Compound; Symmetry; Case; Functional; Result
ZnInGaO4; R3m; Re on Zn's site, in the growth that favours it most; r2SCAN with HSE06 band edges; E_form (E_F at midgap) -1.02 eV
Sr₂Ga; I4/mmm, #139; -; r2SCAN+rVV10; ρλ figure of merit along the worst transport axis 44.5 ×10⁻¹⁶ Ω m²
Ti₅NbAl₆; Immm, #71; -; r2SCAN + spin-orbit coupling; "anisotropy constant K 0.0016 MJ/m³; magnetocrystalline anisotropy energy 0.0004 meV per magnetic atom"
tetragonal zircon bismuth vanadate; I4₁/amd, #141; native oxygen interstitial (Oᵢ), in the growth environment that most promotes this defect; r2SCAN with HSE06 band edges; formation energy (charge -1, Fermi level at VBM) 4.64 eV
YAuZn₄; Cmcm, #63; -; DFT-r2SCAN; "main component V_zz of the EFG tensor at Au -18.3 ×10²¹ V/m²; EFG asymmetry parameter η at the Au site 0.39; abs(C_Q) for Au 243 MHz; highest nuclear quadrupole resonance frequency of gold 124 MHz"
Nb4FeRu5; C2/m; -; r2SCAN + spin-orbit coupling; "orbital moment μ_L of Fe for b-axis magnetisation 0.053 μ_B; Fe orbital moment for magnetization along [0.56 0 1] 0.044 μ_B"
SrAu2ZnSi; I-4m2; -; DFT-r2SCAN; "main component V_zz of the EFG tensor at Au 18.2 ×10²¹ V/m²; EFG asymmetry parameter η at the Au site 0.78"
ScPuNSe₂; P4/nmm, #129; -; DFT-r2SCAN; "cohesive energy per atom 5.20 eV/atom; density of states at the Fermi level 0.23 per eV per atom; unenhanced Sommerfeld coefficient γ 2.70 mJ/(mol K²); crystallographic density D_x 7.47 g/cm³"
K₆HgBr₈; R3̄, #148; -; r2SCAN+rVV10; "abs(C_Q) for Hg 3.67 MHz; highest nuclear quadrupole resonance frequency of mercury 1.84 MHz"
ScTaPt4; C2/m; -; DFT-r2SCAN; "abs(C_Q) for Ta 511 MHz; highest nuclear quadrupole resonance frequency of tantalum 109 MHz"
KNaGdNbO₅; P4/nmm, #129; -; r2SCAN + spin-orbit coupling; "anisotropy constant K -0.13 MJ/m³; magnetocrystalline anisotropy energy -0.11 meV per magnetic atom"
Na₃Ca₂OsO₆; C2/m, #12; 189Os Mössbauer effect; DFT-r2SCAN; "Os quadrupole coupling constant -2.72 mm/s; main component V_zz of the EFG tensor at Os -3.82 ×10²¹ V/m²; EFG asymmetry parameter η at the Os site 0.07"